GLLB-SC gives hexagonal silver bifluoride (#194) (+2.4% biaxial strain parallel to (0001), zero out-of-plane strain) (remark: doubtful: the differences between the cells may be largely numerical noise or rounding) an electron effective mass of 0.69 m_e.
vdW-DF-cx predicts that monoclinic CsKI2O6 (#6) ((001) in-plane biaxial strain of -0.75%) has an electron effective mass of 0.58 m_e.
optB86b-vdW gives triclinic C18H16N4O2 (#2) (under 2 GPa pressure) (remark: doubtful) an electron effective mass of 6.25 m_e.
r²SCAN predicts that hexagonal zinc aluminum gallium oxide (Zn4AlGaO7) (#194) (+3% biaxial strain parallel to (0001), zero out-of-plane strain) has an electron effective mass of 0.23 m_e.
rVV10 gives C3H12AlN (R3m) (at 2 GPa) (remark: doubtful) an electron effective mass of 1.90 m_e.
PBEsol gives orthorhombic PtSeO4 (#63) (under 2.5 GPa pressure) (remark: doubtful: the gap is so narrow that the bands may be inverted) an electron effective mass of 0.50 m_e.
rev-vdW-DF2 gives monoclinic SrGe2I6 (#12) ((001) in-plane biaxial strain of -1%) an electron effective mass of 0.45 m_e.
GFN1-xTB (tight binding) predicts that 33R-silicon carbide (#160) (under 4 GPa pressure) has an electron effective mass of 0.57 m_e. As measured, SiC (α, P63mc) at ambient pressure has an electron mass of 0.6 m_e (averaged effective mass).
r²SCAN gives monoclinic potassium strontium cadmium telluride (K2SrCd2Te4) (#12) (-2.4% biaxial strain parallel to (010), zero out-of-plane strain) an electron effective mass of 0.25 m_e.
LDA predicts that hexagonal calcium phosphide (#194) has an electron effective mass of 0.26 m_e.
TASK gives trigonal magnesium beryllium cadmium telluride (Mg2BeCd3Te6) (#156) an electron effective mass of 0.21 m_e.
r²SCAN predicts that monoclinic Ga2AlB2As5 (#8) ((010) in-plane biaxial strain of -0.5%) has an electron effective mass of 0.34 m_e.